Ni9W4 (space group R-3m) was studied in DFT (PBEsol), where its lowest Γ-point phonon frequency excluding acoustic modes (imaginary reported as negative) equals 79.08 cm-1. AgAlTe2 (space group Pmn21) was studied in DFT (PBEsol), where its lowest Γ-point phonon frequency excluding acoustic modes (imaginary reported as negative) equals 22.33 cm-1.